With r2SCAN+rVV10, we obtain for anatase TiO2 with 4 Zr for Ti in 8 formula units (one quasi-random cell, stress-free, space group P21, the ideal anatase cell's axes a ≤ b) (remark: not checked against measurements; functionals disagree on how polar it is; includes local shifts around the defects) a mean polar displacement of Ti along a of 0.029 Å, a mean polar displacement of Ti along b of 0.029 Å and a mean polar displacement of Ti along c of 0.000 Å.
Calculations on the Ruddlesden-Popper phase Sr3Ti2O7 with 1 La-for-Sr and 1 Na-for-Sr substitutions per 2 formula units (lowest arrangement found, stress-free, space group P1, the ideal Ruddlesden-Popper cell's axes a ≤ b) with PBEsol (remark: not checked against measurements; includes local shifts around the defects) yield a mean polar displacement of Ti along a of 0.004 Å, a mean polar displacement of Ti along b of 0.013 Å and a mean polar displacement of Ti along c of 0.059 Å.